NaCoMoO4(OH) (Cc) by r2SCAN+U -> formation energy per atom -1.74 eV/atom
MoSi2O9As (Ccce) by r2SCAN+U -> formation energy per atom -2.31 eV/atom